## MoW3S4Se4 in No. 187, As dopant on a Se site (next to 3 Mo), 1 in 12
PBE+D3(BJ) results
substitutional energy: 1.5 eV

## ZrHfBr4Cl4 in No. 3
LDA results
volume per atom: 27 Å^3/atom

## BaSnS2, (010) film, about 12 Å thick, with Sr for the outermost Ba
r²SCAN+rVV10 results
calculated Eg: 2.0 eV

## Sn3Si2CGe4 in No. 44, (100)-oriented surface, 6.0 Å film
r2SCAN results
remark: doubtful: it includes the strain energy of another functional's geometry
specific surface energy: 0.9 J/m2